First-principles data

Crystal  Space group  System  Theory  Result
NTi2Zr  P6_3/mmc  -  r2SCAN  net magnetization 0.0 μB per atom
IrPSe4  P2/m  temperature: 300  r2SCAN+rVV10  κ_L along c at room temperature (r2SCAN-BTE) 23.01 W/(m·K)